[r2SCAN meta-GGA] InSb (Pmna, orthorhombic), uniaxial strain ∥ [001]: +3%, transverse dimensions constant: mean nearest-neighbour distance = 3.035 Å, minimum first-shell distance around Sb = 3.031 Å, maximum distance from Sb to its first-shell neighbors = 3.254 Å
[r²SCAN+D3(BJ)] SnO (Pmn2_1, orthorhombic), shear strain of +2.25% between the [100] and [001] directions: mean nearest-neighbour distance = 2.122 Å, minimum first-shell distance around O = 2.122 Å, maximum distance from O to its first-shell neighbors = 2.135 Å
[r2SCAN meta-GGA] CuAl2-type FeGe2, uniaxial strain ∥ [001]: +1.5%, transverse dimensions constant: mean nearest-neighbour distance = 2.539 Å, minimum first-shell distance around Fe = 2.491 Å, maximum distance from Fe to its first-shell neighbors = 2.563 Å
[r2SCAN meta-GGA] Pt4RhFe (Amm2, orthorhombic), using the FeRhNi4 cell parameters: mean nearest-neighbour distance = 2.499 Å, average distance from the Pt site to its 12 nearest neighbors = 2.529 Å